Calculated properties

Within r²SCAN, an O atom (bonded to 2 In and 1 Ga; to 2 In, 1 Ga and 1 Zn without the defect; 3.18 Å from the defect) at an O vacancy (charge +2; the missing O was bonded to 3 In and 1 Ga; nearest metals In at 2.0 Å, In at 2.2 Å, Ga at 2.8 Å, In at 2.8 Å and In at 3.5 Å) in amorphous InGaZnO4 (cooled at 270 K/ps) (remark: not checked against measurements; a learned potential made the glass; the structure isn't a minimum in HSE06; includes a lasting rearrangement of the glass; without the cell's charged background, about 0.2 eV higher per unit of positive charge; with the core hole its sign may differ) is found to have an initial-state O 1s binding-energy shift (relative to its element's mean in the defect-free film) of -0.20 eV and an initial-state O 1s binding-energy shift (relative to the same atom without the defect) of 0.36 eV.